Calculations on a (1 1 0)-oriented Co3Cu2Al8 surface in Cmmm (6.5 Å thick) with PBEsol yield an electronic density of states near the Fermi level (within about 0.2 eV) of 0.578 states/eV per atom.
Calculations on the (001) surface of WTiO4 in P21 (5.1 Å film) with r2SCAN yield a ⟨d_NN⟩ of 1.869 Å, a height difference between the highest and lowest nuclei in the film of 6.241 Å and a min. internuclear distance of 1.686 Å.
Calculations on a neutral Ta-on-Hf antisite (site 2 of 2) in Hf3TaSe8 in P-3m1 (36-atom cell) with rVV10 yield an electronic density of states near the Fermi level (within about 0.4 eV) of 0.348 states/eV per atom.
With PBEsol, we obtain for a (1 0 0)-oriented CuHg2BS4 surface in I-4 (13.6 Å thick) a VBM depth below vacuum of 5.6 eV.
With PET-OMat-S (machine-learned potential), we obtain for LaIrRhSnP in P4/nmm an atomic volume of 19 Å^3/atom.
Calculations on RbCdInI4Br2 in C2 with MGGAC (remark: doubtful) yield a hole effective mass (harmonic mean over directions) of 2.166 m0.
With evGW0@r²SCAN, we obtain for Cu2AlGaBr8 in C2 a median energy of optical excitations of 9.877 eV.
With r2SCAN, we obtain for a (1 1 0)-oriented Hf2VC3 surface in I4/mmm (9.0 Å thick) an electronic density of states near the Fermi level (within about 0.2 eV) of 0.279 states/eV per atom.